DFT results

Lu$_{5}$SbTe$_{5}$ (space group C2/m) was studied in r2SCAN, where its formation energy from the elements equals -1.42 eV atom⁻¹.
Within r2SCAN, CoNiGa$_{2}$ intermetallic (space group P4/mmm) is found to have a formation energy from the elements of -0.28 eV atom⁻¹.
Within r2SCAN, RaY2NiO5 (space group Immm) is found to have a magnetic moment per atom of 0.00 Bohr magnetons per atom.
Within Meep, on r2SCAN+U with the gap of HSE06, FeAlTiO$_{5}$ (iron aluminum titanium oxide) (space group Cmc2$_{1}$) is found to have an extinction ratio of the wire grid at 248 nm of 16.9 dB and an optical transmission through the wire-grid polarizer (WGP) at 248 nm of 57 %.
A (102)-oriented surface of Cd$_{6}$In intermetallic (space group P4/mmm) was studied in r2SCAN, where its workfunction equals 3.90 eV.
Within evGW0, GaGeO$_{3}$ (space group P$\bar{3}$1m) is found to have a calculated band gap of 4.94 eV.
Within r2SCAN, Sr$_{3}$Mg$_{6}$In$_{5}$ intermetallic (space group Immm) is found to have a G-modulus of 23 GPa and a Young's modulus of 57 GPa.
Al$_{2}$SbP (space group I$\bar{4}$2d) was studied in r2SCAN, where its magnetic moment per atom equals 0.00 Bohr magnetons per atom.
Ag$_{2}$GeS$_{3}$ (space group Cmc2$_{1}$) (temperature: 300) was studied in Boltzmann equation in PET-MAD, on a structure that the potential relaxed and DFT didn't, where its mean ratio of phonon linewidth to phonon frequency at 300 K from the Boltzmann equation with MLIP force constants equals 14.80 %.
Within r2SCAN, Lu2TeO6 (space group P42/mnm) is found to have a thermal-conductivity-weighted median phonon mean free path at 300 K from r2SCAN BTE calculations of 75.1 nm, an isotopically pure average lattice thermal conductivity at 300 K (r2SCAN, BTE) of 14.19 W/m·K and a 4-phonon to total scattering rate ratio for heat-carrying modes (phonon BTE, r2SCAN, 300 K) of 5.0 %.
Within r2SCAN, AgPS (space group Pnma) is found to have a bulk elastic modulus of 61 GPa.
Within r2SCAN+rVV10, Sc$_{2}$RuAl$_{3}$ intermetallic (space group P6$_{3}$/mmc) is found to have a ρ of 4.41 g/cm3, a ΔE vs. competing phases of -56 meV atom⁻¹, a cohesive energy of 5.08 eV atom⁻¹ and a DOS at E$_{F}$ of 0.64 per eV per atom.
Within r2SCAN+rVV10, a (102)-oriented surface of CuHg$_{2}$AlSe$_{4}$ (copper mercury aluminum selenide) (space group I$\bar{4}$) is found to have a surface energy σ of 0.47 J m-2.
Within r2SCAN, on the structure from HSE06, Zn2Ge3O8 (space group P4332) is found to have a high-frequency dielectric constant calculated with r2SCAN of 3.67.
a Rb$_{2}$Sb$_{4}$O$_{11}$(20$\bar{1}$) slab (space group C2/m) was studied in r2SCAN, where its surface energy σ equals 0.76 J m-2.
Fe-langasite Sr$_{3}$Fe$_{3}$TaSi$_{2}$O$_{14}$ was studied in r2SCAN+U, with HSE06's ε∞, where its ε$_{s}$ equals 20.0.
Within r2SCAN, CuMg$_{2}$GaSe$_{4}$ (copper magnesium gallium selenide) (space group I$\bar{4}$2m) is found to have a ρ of 4.30 g/cm3, a ΔE vs. competing phases of 30 meV atom⁻¹ and a cohesive energy of 3.53 eV atom⁻¹.
Within Boltzmann equation in r2SCAN+rVV10, RhTe$_{6}$Br$_{3}$ (space group R$\bar{3}$c) is found to have a Wigner coherence term as a fraction of the total lattice thermal conductivity at 300 K (r2SCAN, Boltzmann transport) of 10.00 %, a highest-to-lowest directional ratio of lattice thermal conductivity κ$_{l}$ at 300 K obtained by solving the BTE with r2SCAN force constants of 4.23, a worst-direction phonon thermal conductivity k$_{ph}$ at 300 K (Boltzmann transport, r2SCAN) of 0.47 W/m·K, a mean phonon Γ/ω at 300 K (r2SCAN BTE) of 2.20 % and a BTE-calculated mean phonon thermal conductivity κ$_{ph}$ at 300 K using the r²SCAN functional of 0.98 W/m·K.
Within r2SCAN+rVV10, Y$_{3}$BeGe$_{2}$ (yttrium beryllium germanide) (space group Pnma) is found to have a ρ of 5.33 g/cm3, a ΔE vs. competing phases of 43 meV atom⁻¹, a cohesive energy of 4.98 eV atom⁻¹ and a DOS at E$_{F}$ of 0.28 per eV per atom.
Within r2SCAN+rVV10, LiMg2InTe4 (space group I-42m) is found to have a magnetic moment per atom of 0.00 Bohr magnetons per atom.
Sr$_{2}$Ti$_{3}$O$_{8}$ (strontium titanium oxide) (space group Pmmn) was studied in r2SCAN, where its magnetic moment per atom equals 0.00 Bohr magnetons per atom.
Within r2SCAN, a CdSb$_{2}$O$_{6}$(0001) slab (space group P$\bar{3}$1m) is found to have a surface energy σ of 0.74 J m-2.
Within r2SCAN+rVV10, Ce$_{3}$SbTe$_{2}$ (space group P$\bar{3}$m1) is found to have a V/N of 33.1 A^3/atom.
Within r2SCAN, YAG (Y$_{3}$Al$_{5}$O$_{12}$) (space group Ia$\bar{3}$d) is found to have an electronic part of the relative permittivity at the r²SCAN level of 3.40. Experiment gives it an electronic permittivity of 3.5 (garnet).